DFT results

RuAsSe (0 0 1) [P2_1/c] (d_slab = 11.3 Å) was studied in DFT-PBEsol, where its surface energy equals 1.14 J/m2.
Within PET-OMat-S (machine-learned potential), TaVCrC2 [R3m] is found to have a lowest optical phonon at the zone centre (negative if imaginary) of 107.4 cm⁻¹.
NiHf2P (0 1 0) [P2_1/m] (d_slab = 5.3 Å) was studied in hybrid DFT (HSE06), where its work function equals 3.51 eV.
Within DFT (r2SCAN), a sulfur substitutional on phosphorus (SP) in ordered GaP0.5Sb0.5 [I-42d] (substitution level 1/10) is found to have a substitution energy of 0.67 eV.
Within hybrid DFT (HSE06), a zirconium substitutional on scandium (ZrSc) in ScSrSb [I4/mmm] (substitution level 1/10) is found to have a density of states within about 0.4 eV of the Fermi level of 0.766 states/eV per atom.
The (110) surface of Pd3Te2 [Cmcm] (11.1 Å film) was studied in DFT (r2SCAN), where its work function equals 4.78 eV.
Within HSE12s, Cu2LiSi (1 1 0) [Fm-3m] (d_slab = 6.0 Å) is found to have a density of states within about 0.2 eV of the Fermi level of 0.333 states/eV per atom.
Within hybrid DFT (HSE06), AuPd2Se3 [P-3m1] is found to have a density of states within about 0.4 eV of the Fermi level of 0.219 states/eV per atom.
Within DFT (r2SCAN), Cs2Hg2Br2ICl3 [Pm] is found to have a density of 4.360 g/cm³, a mean distance to the nearest neighbour of 2.739 Å, a lattice constant a of 7.902 Å, a lattice constant b of 6.449 Å, a lattice constant c of 8.275 Å and a β of the conventional cell of 106.8 °.
BiHfMg (1 0 0) [P4/nmm] (d_slab = 4.3 Å) was studied in DFT (LDA), where its work function equals 4.08 eV.
AgPd8Te2 (1 0 0) [C2/m] (d_slab = 13.8 Å) was studied in DFT (LDA), where its density of states within about 0.2 eV of the Fermi level equals 0.555 states/eV per atom.
Within DFT (r2SCAN), Ga2CuTe4 [P-42m] is found to have a volume of 29.5 Å³/atom.
Within MS-PBEl, Ti6Si2C [P-62m] is found to have an energy of formation of -0.65 eV/atom.
Within HISS, a neutral N interstitial in Ti4SnTe8 [R-3m] (26-atom cell) (remark: doubtful: the moment doesn't fit the electron count, so bands are partly filled on this k-mesh) is found to have a computed gap between filled and empty levels of 0.000 eV, a net spin moment of the cell of 3.5 μB and a largest spin moment on one atom of 0.966 μB.
Within DFT (LDA), the (010) surface of Cd4ZnSeTe4 [Cm] (6.7 Å film) is found to have an electron affinity of 4.09 eV.
Within hybrid DFT (HSE06), a neutral vacancy on the scandium sublattice (VSc) in Zr6HfSc [Amm2] (32-atom simulation cell) is found to have a density of states within about 0.4 eV of the Fermi level of 0.673 states/eV per atom.
The (100) surface of NbPd7 [I4/mmm] (7.8 Å film) was studied in PET-MAD-S 1.6 (machine-learned potential), where its surface energy equals 1.91 J/m2.
ordered ZrMoSi0.75Ge0.25 [Pm] was studied in MACE-MPA-0 (machine-learned potential), where its energy of formation equals -0.71 eV/atom.
MgSrGe (0 0 1) [Pnma] (d_slab = 8.5 Å) was studied in PET-MAD-S 1.6 (machine-learned potential), where its surface energy equals 0.77 J/m2.
Within DFT-PBEsol, the (11-20) surface of CdTiTeO6 [P312] (7.7 Å film) is found to have a surface energy of 1.15 J/m2.
A freestanding sheet of SnVSe4 [C2/m] (1 layer thick) was studied in DFT (r2SCAN) (remark: doubtful: it includes the strain energy of another functional's geometry), where its energy of formation equals -0.58 eV/atom.
Within r2SCAN+rVV10, P substituting for O (site 4 of 4) in Ba2V5O9 [P4/mmm] (1 in 18) is found to have a substitution energy of 7.10 eV.
Within r2SCAN+D4, a neutral vacancy on the silver sublattice (VAg) in Ag3O [P-31m] (24-atom simulation cell) is found to have a density of states within about 0.4 eV of the Fermi level of 0.359 states/eV per atom.
Si substituting for Ti (8-fold site) in Ti5Sn3 [P63/mcm] (1 in 20) was studied in BLYP, where its density of states within about 0.4 eV of the Fermi level equals 0.948 states/eV per atom.